reaction of H₃O⁺(aq) with the SiO₂ model cluster Si(OH)F₂-OSiH₃ that hydrolyzes the Si–O bond, 2 added explicit waters, c(etchant) = 1 mol/L, along the associative path by LC-ωPBE-D3(BJ)/SMD//B3LYP-D4 (remark: this method missed its lab check; the change with temperature is unreliable; probably too high, as the hydronium must stay beside the bond) → log10 of the reaction rate per bond in 1/s from the Eyring equation at 80 °C with 1 M etchant 0.2, log10 of the reaction rate per bond in 1/s from the Eyring equation at 160 °C with 1 M etchant 0.8